Calculated properties

With HSE06 hybrid DFT, we obtain for Sr4Au4Bi3Sb (space group #215) an energy of mixing from SrAuBi and SrAuSb in the F-43m structure of 1.379 meV/atom.